First-principles data

initially bare amorphous InGaZnO4, then modified (added HCl: 7.7 per nm²), recoil ejection of GaCl from the surface, kick along the outward normal to the group GaCl as a whole with ligands that it shared with its neighbours, which has 3 Ga-O, 1 Ga-Cl and 1 Cl-Zn bonds to the surface and whose Ga lies 4.11 Å below the highest atom, 1.16 nm² cell at 0 K, one trajectory after a recoil of 12.54 eV | r2SCAN molecular dynamics (remark: may be off, as the trajectory didn't conserve energy well; a learned potential made the glass) | angle of its flight from the normal (as the GaCl2(OH) comes clear): 39 degrees | kinetic energy of its lateral motion (as the GaCl2(OH) comes clear): 0.48 eV | kinetic energy of its rotation and vibration (as the GaCl2(OH) comes clear): 1.44 eV | kinetic energy of the slab (as the GaCl2(OH) comes clear): 3.91 eV | largest displacement in the slab (as the GaCl2(OH) comes clear): 4.53 Å
monoclinic-phase HfO₂ (1̄11), bare prior to replacing O with 2 F (3.1 per square nanometre), recoil ejection of Hf from the surface, outward kick perpendicular to the surface on the Hf atom (4 Hf-O plus 3 Hf-F surface bonds, 1.78 Å below the top atom), 1.31 nm² supercell at 0 K, one trajectory after 23.71 eV recoil | r2SCAN molecular dynamics | angle of its flight from the normal (as the HfF2O comes clear): 60 degrees | kinetic energy of its lateral motion (as the HfF2O comes clear): 1.89 eV | kinetic energy of its rotation and vibration (as the HfF2O comes clear): 3.98 eV | kinetic energy of the slab (as the HfF2O comes clear): 3.52 eV | largest displacement in the slab (as the HfF2O comes clear): 1.06 Å
fluorinated anatase TiO2(001), with 4.7 terminal F per nm², recoil ejection of Ti from the surface, kick along the outward normal to the Ti atom, which has 5 Ti-O bonds to the surface and lies 1.67 Å below the highest atom, 1.28 nm² cell at 0 K, one trajectory after a recoil of 15.93 eV | r2SCAN molecular dynamics | angle of its flight from the normal (as the TiO2 comes clear): 3 degrees | kinetic energy of its lateral motion (as the TiO2 comes clear): 0.00 eV | kinetic energy of its rotation and vibration (as the TiO2 comes clear): 0.15 eV | kinetic energy of the slab (as the TiO2 comes clear): 1.90 eV | largest displacement in the slab (as the TiO2 comes clear): 0.56 Å
initially bare monoclinic ZrO2(-111), then modified (O replaced by 2 F: 3.0 per nm²), recoil ejection of Zr from the surface, kick along the outward normal to the Zr atom, which has 4 Zr-O and 3 Zr-F bonds to the surface and lies 1.76 Å below the highest atom, 1.33 nm² cell at 0 K, one trajectory after a recoil of 20.15 eV | r2SCAN molecular dynamics | angle of its flight from the normal (as the ZrF2O comes clear): 59 degrees | kinetic energy of its lateral motion (as the ZrF2O comes clear): 1.49 eV | kinetic energy of its rotation and vibration (as the ZrF2O comes clear): 2.49 eV | kinetic energy of the slab (as the ZrF2O comes clear): 3.48 eV | largest displacement in the slab (as the ZrF2O comes clear): 1.71 Å